Simulation summary

At the PBEsol level, a two-dimensional structure of SnSSe (biaxial strain ε∥ = +1.2%) (remark: doubtful) shows an EA of 5.17 eV.
According to TPSS, a two-dimensional structure of CPH6F (remark: doubtful) has an EA of 2.49 eV.
According to WC, a two-dimensional structure of ZrSSe (biaxial strain ε∥ = +1.5%) (remark: doubtful) has an EA of 5.10 eV.
According to AM05, a two-dimensional structure of Zr2P2ClBr (biaxial strain ε∥ = +2%) (remark: doubtful) has an EA of 3.87 eV.
According to LDA, a sheet of Bi2Se2Te has an EA of 5.00 eV.
At the PBEsol level, a two-dimensional structure of Hf2ZrS2Se4 (uniaxial strain εyy = +1.5%, y in-plane and ⊥ shortest lattice vector) shows an EA of 5.09 eV.
At the LDA level, a two-dimensional structure of GeSe (biaxial strain ε∥ = +1.6%) shows an EA of 3.70 eV.
At the PBEsol+D3(BJ) level, a two-dimensional structure of InTe shows an EA of 3.73 eV.
At the HSE06 level, a two-dimensional structure of W2Se3Te (biaxial strain ε∥ = +1.6%) (remark: doubtful) shows an EA of 3.49 eV.
At the PBE+D3 level, a sheet of Bi2S3 shows an EA of 5.24 eV.
According to SCAN, a two-dimensional structure of WSe2 has an EA of 3.62 eV.
According to r2SCAN, a two-dimensional structure of CaCl2 has an EA of 2.15 eV.
According to PBE, a two-dimensional structure of HfSe2 has an EA of 4.94 eV.
At the optB88-vdW level, a sheet of InS shows an EA of 5.04 eV.
According to HSE06, a two-dimensional structure of SnSe2 has an EA of 4.95 eV.
At the LDA level, a two-dimensional structure of BiInBr6 (biaxial strain ε∥ = +4.8%) shows an EA of 4.23 eV.
At the r2SCAN level, a two-dimensional structure of In2Ga2SSe3 (remark: doubtful) shows an EA of 4.43 eV.
According to HSE06@PBE, a two-dimensional structure of GeS has an EA of 2.94 eV.
According to MS2, a two-dimensional structure of InSe (biaxial strain ε∥ = +1.5%) has an EA of 4.32 eV.
At the PBE level, a sheet of InGaSe2 (+0.8% uniaxial strain along a shortest lattice vector) (remark: doubtful) shows an EA of 4.46 eV.
According to HSE06, a two-dimensional structure of InSb3Se2Te4 (remark: doubtful) has an EA of 4.31 eV.
According to LDA, a two-dimensional structure of ZrSnS4 (in the ZrSnSe4 lattice) has an EA of 6.54 eV.
At the PBE level, a two-dimensional structure of InOCl (biaxial strain ε∥ = +2.4%) shows an EA of 5.44 eV.
According to LDA, a sheet of Bi2Sb4Se6Te3 has an EA of 5.16 eV.
At the PBE level, a two-dimensional structure of MoWTe4 (biaxial strain ε∥ = -0.75%) shows an EA of 3.51 eV.
At the PBEsol level, a two-dimensional structure of WS2 shows an EA of 3.78 eV.
According to revTPSS, a sheet of As (+2% uniaxial strain in its plane, at right angles to a shortest lattice vector) has an EA of 3.77 eV.
According to PBE, a two-dimensional structure of CdMnCl4 (uniaxial strain εyy = -2%, y in-plane and ⊥ shortest lattice vector) has an EA of 4.18 eV.
According to PBEsol, a two-dimensional structure of PtTe2 (uniaxially strained by +0.75% along a shortest lattice vector) has an EA of 4.06 eV.
According to PBEsol+D3, a two-dimensional structure of GaSe has an EA of 3.70 eV.
At the PBE level, a two-dimensional structure of GeSSe (remark: doubtful) shows an EA of 5.92 eV.
At the HSE06 level, a two-dimensional structure of GeSb2STe3 (uniaxially strained by -0.8% along a shortest lattice vector) (remark: doubtful) shows an EA of 4.07 eV.